At the WC level, δ-Al<sub>3</sub>Ni<sub>2</sub> (+1% axial strain in the [0001] direction) shows a N(E) within ~0.2 eV of E<sub>F</sub> of 0.258 states/eV per atom.
At the DFT-PBEsol level, D03 LaMg<sub>3</sub> shows a N(E) within ~0.2 eV of E<sub>F</sub> of 0.526 states/eV per atom, a free-carrier plasma energy averaged over all directions of 4.053 eV and a direction-averaged ρλ of 16.63 10⁻¹⁶ Ω m².
According to DFT (r2SCAN), beta-Mg<sub>2</sub>Si has a lattice parameter a of 6.328 Å, a ρ of 2.010 g/cc, a mean nearest-neighbour distance of 2.740 Å, a minimum first-shell distance around Mg of 2.740 Å and a maximum first-shell bond length around magnesium of 2.740 Å. Experiment gives it a = 6.35 Å (anti-fluorite, 298 K) and a density of 1.94 g/cm³ (cubic, 298 K).
According to PET-OMAD-S (machine-learned potential), NaLi<sub>5</sub>Sb<sub>2</sub> in P3m1 has an incompressibility of 26 GPa.